DFT results

compound & system & theory & remark & infrared intensity (per cell, field normal to the surface) [km/mol] \\
\hline
(101) surface of α-cristobalite SiO2 with 4.9 Q³ silanols/nm² & band of the Si-O stretch of OH bonded to Si (mixed with the bend of OH bonded to Si; motion of the slab's own bonds; the lower in wavenumber of 2 such; 2 modes per cell) at the reacting site before the step O-SiMe3* + SiH2(NEt2)2 → O-SiH2(NEt2)* + SiMe3(NEt2) (earlier: SiMe3(NMe2) binds at O-H and loses NMe2 as HNMe2), slab model with a cell area of 1.6 nm² & PBEsol & not checked against measurements & 160 \\